Formula, Space group, Case, Method, Remark, Work function [eV], experiment
PtCoSi₂(010) surface, "Pmc2₁, orthorhombic", 17.7 Å thick, PW91, -, 4.76, -
SnCuO₂, "P4mm, tetragonal", "sheet, 1 monolayer", DFT-r2SCAN, doubtful, 5.05, -
In₂GaNAs₂(100) surface, "I-4m2, tetragonal", 8.0 Å thick, DFT-PBE, -, 4.57, -
rhombohedral antimony(11-20) surface, -, 8.8 Å thick, optB88-vdW, -, 4.41, "Sb (R-3m): work function = 4.56 eV (mean of literature values, surface cleanliness less certain)"